Task: estimate the rev-vdW-DF2 result for the (0 0 1) surface plane of IrSi (iridium monosilicide) (space group Pnma) (outer planes as cut: Ir/Ir/Si/Si at depths of 0.0/0.6/1.4/2.3 Å, axes: 5.6 × 3.3 × 6.3 Å) (remark: not checked against measurements).
Answer: surface energy (at mid-range chemical potentials) 3.00 J m-2, surface energy (Si-poor limit) 2.67 J m-2 and surface energy (Si-rich limit) 3.33 J m-2

Task: estimate the HSE06 ΔSCF on r2SCAN+rVV10 geometries result for an N atom (in C2H6N; bonded to 2 C, and to Ga of the surface) of the adsorbed product of the step Hf(NMe2)4 → Hf(NMe2)3* + NMe2* on clean (110) surface of GaAs (adsorbed at a surface density of 0.74 × 10¹⁴ per cm²) (remark: its lab check passed, but had no case like this; the product may have lower forms).
Answer: N 1s core-electron binding energy (CEBE) from the adsorbate-free substrate's vacuum level on a scale anchored to one measured line 402.13 eV